Calculated properties

PBE0-D3(BJ)//ωB97X-D3(BJ) run on gas-phase insertion Si(CH3)3(N(CH3)2) + SiCl2 → CH3N(CH3)Si(CH3)2SiCl2CH3 finished: enthalpy of reaction at 298 K = -172.8 kJ/mol
r2SCAN+rVV10//rev-vdW-DF2 run on MoCl5 adsorbed on Si-terminated Mo3Si(110) precovered with 5.2 I per nm², 1.35 nm² cell (remark: the same calculation in rev-vdW-DF2 missed its lab check on clean surfaces; an adsorbed state may be short-lived; it may split as it lands; it binds differently on the clean surface) finished: weakening of adsorption relative to the clean surface (positive if weaker) = 1.86 eV